First-principles data

At the HSE06-D3(BJ)//r2SCAN+rVV10 level, the reaction O-H* + La(iPrCp)3 → O-La(iPrCp)2* + iPrCpH (first ligand exchange) on α-cristobalite SiO2(101) with a single-silanol density of 4.9 nm⁻² (simulation box cross-sectional area: 1.63 nm2) (remark: r2SCAN+rVV10 missed its lab check on barriers; the path ends above the lowest product, and the step's own rise may be far lower) shows an overall barrier (largest rise from any state to a later one, desorption included) of 1.28 eV.
At the RPBE//r2SCAN+rVV10 level, the reaction O-H* + SnBr4 → O-SnBr3* + HBr (first ligand exchange) on hydroxylated β-Ga2O3(010) with a terminal-OH coverage of 5.8 per nm² and a bridging-OH coverage of 5.8 per nm² (slab model with a 1.37 nm² lateral cell) (remark: r2SCAN+rVV10 missed its lab check on barriers; a higher saddle may lie on the way; a lower path may exist; the path ends above the lowest product, and the step's own rise may be far lower) shows an overall barrier (largest rise from any state to a later one, desorption included) of 1.66 eV.
According to rev-vdW-DF2, inward diffusion of P at the stepped Rh(211) surface (1.4 P atoms/nm², from its most stable site on the surface to that 2.15 to 4.3 Å deep) (remark: not checked against measurements; a lower route may have been missed) has an overall barrier (without zero-point energy) of 4.10 eV, a zero-point correction to the barrier of 0.01 eV and a rate prefactor (300 °C) of 2.5e+12 s⁻¹.